r²SCAN+DMFT at 600 K, paramagnetic gives CaCu3O4 (space group Pm-3n) (double counting: following, kelvin: 600) a largest dynamically screened local magnetic moment along a single axis in the paramagnetic phase (DMFT) of 0.80 μB and a largest DMFT instantaneous local moment m_inst along the spin quantisation axis of 0.92 μB.